First-principles data

HgZn₇S₆Se₂ in P3m1 by hybrid DFT (HSE06) → computed max. energy gap near EF 2.053 eV, computed energy gap between occupied and unoccupied states 2.053 eV